Computed values

When Ag2 Cu1 Ta1 Te4 [P-42m] (under 3 GPa) is calculated with r²SCANh, the calculated Eg^dir is 2.301 eV.
We ran r2SCAN on ZnN6 [C2] (+2% uniaxial strain along [100]) and found that its strain-induced change in total energy is 0.323 meV/atom and its uniaxial stress (+ tensile, − compressive) is 0.378 GPa.
When VFeCoGe [F-43m] (on the lattice of VFeCoSi) is calculated with r²SCAN-L, the DOS near EF (about ±0.2 eV) is 0.388 states/eV per atom, the average Fermi velocity is 2.051 10⁵ m/s, the spin polarisation near the Fermi level is 91.04 % and the max. atomic spin moment ms is 1.068 μ_B.
We ran HSE06 on Co2 Mo1 Ta3 [Fmm2] and found that its atomic volume is 14.8 Å³/atom.
When SrSnV2O8 [P-3m1] is calculated with PBEsol, the atomic volume is 15.3 Å³/atom.
We ran HISS on La3 Rb3 S3 Se1 Te2 [Cm] and found that its lowest optical-branch frequency at the BZ center (negative for an imaginary mode) is 54.00 cm⁻¹.
When Cd3 Sn1 Te4 [I-42m] is calculated with HSE06, the atomic volume is 38.0 Å³/atom.
We ran SOGGA11 on Nb2 O5 [C2/m] (under uniaxial strain of -0.8% in the [100] direction) (remark: doubtful: it relaxed to a cell whose proportions differ from the given one's by over 8%) and found that its lowest optical-branch frequency at the BZ center (negative for an imaginary mode) is 108.3 cm⁻¹, its average ε∞ is 3.956 and its directionally averaged long-wavelength refractive index is 1.989. In experiments on unstrained Nb2 O5 (B, C2/c), the refractive index is 2.64 (at 632.8 nm).